DFT results

Formula	Symmetry	Method	Result
potassium strontium vanadium oxide (KSrVO4)	No. 62	r²SCAN	calculated VBM–CBM gap 4.28 eV
YSeCl	Pmmn	r²SCAN	incompressibility 21 GPa